PBE predicts that HfO₄Zr (No. 7) (+1% equibiaxial strain in (010)) has a hole conductivity effective mass (directional harmonic mean) of 1.807 m₀.
r²SCAN gives GaIn₂O₆Sc (No. 187) a B_0 of 183 GPa.
LDA predicts that O₂Ti (No. 152) (+0.5% [0001] uniaxial strain) has an average electron effective mass of 1.16 m₀. As measured, unstrained O2Ti (anatase, I41/amd) has an electron mass of 1 m_e (smallest effective mass, slightly oxygen-deficient).
PBEsol predicts that Al₂In (No. 139) (at 12 GPa) has a wavenumber of the lowest-lying optical phonon at the Brillouin zone centre (negative if imaginary) of 87.14 cm^-1.